LDA predicts that titanium monosilicide in Cmmm, no. 65 (-2.4% strain along the [001] axis, no transverse cell relaxation) has a minimum optical phonon frequency ω_min at the Γ point (imaginary modes negative) of 161.9 1/cm. PBEsol gives Re in P63/mmc (+3% uniaxial strain along [0001]) a minimum optical phonon frequency ω_min at the Γ point (imaginary modes negative) of 84.74 1/cm. PET-OMat-S (machine-learned potential) predicts that AlAu2Sn in P-6m2, no. 187 (-2.25% strain along the [0001] axis, no transverse cell relaxation) has a minimum optical phonon frequency ω_min at the Γ point (imaginary modes negative) of 41.66 1/cm. SevenNet-l3i5 (machine-learned potential) predicts that PbCdSiTe4 in R3m has a minimum optical phonon frequency ω_min at the Γ point (imaginary modes negative) of 16.40 1/cm. When Hf0.5Ti0.5O2 (orthorhombic, Pbcn) is measured, the refractive index is 2.2 (film, at 550 nm, annealed, XPS Hf:Ti 0.38:0.62). r²SCAN gives ordered Hf0.5Ti0.5O2 in Cm, no. 8 a minimum optical phonon frequency ω_min at the Γ point (imaginary modes negative) of 58.68 1/cm, an average ε_∞ of 4.504 and a long-wavelength index of refraction (isotropic average) of 2.122. PBEsol gives Ga2N6ScY3 in Cm, no. 8 (at the lattice parameters of ScGa2In3N6) a minimum optical phonon frequency ω_min at the Γ point (imaginary modes negative) of 66.25 1/cm and an average ε_∞ of 6.719. PBEsol gives ordered Sc0.25In0.25Al0.5N in I-4, no. 82 (+2.4% strain along the [001] axis, no transverse cell relaxation) a minimum optical phonon frequency ω_min at the Γ point (imaginary modes negative) of 182.1 1/cm, an average ε_∞ of 6.079, a long-wavelength index of refraction (isotropic average) of 2.466 and a double refraction (n_e − n_o) of -0.051. r²SCAN gives CuAu-type In0.5Ga0.5As a minimum optical phonon frequency ω_min at the Γ point (imaginary modes negative) of 63.20 1/cm. PBE+D3(BJ) gives ordered CdSe0.5Te0.5 in R3m, no. 160 ((0001) in-plane biaxial strain of +2%, no out-of-plane cell relaxation) a minimum optical phonon frequency ω_min at the Γ point (imaginary modes negative) of 30.31 1/cm. PBEsol gives ordered Hf0.5Zr0.25Ti0.25O2 in C222, no. 21 ((001) in-plane biaxial strain of +1%) a minimum optical phonon frequency ω_min at the Γ point (imaginary modes negative) of 98.66 1/cm. r²SCAN gives MoN in P63/mmc a minimum optical phonon frequency ω_min at the Γ point (imaginary modes negative) of 113.6 1/cm. r2SCAN+D3(BJ)+SOC predicts that AlBNP in P-6m2 has a minimum optical phonon frequency ω_min at the Γ point (imaginary modes negative) of -29.95 1/cm.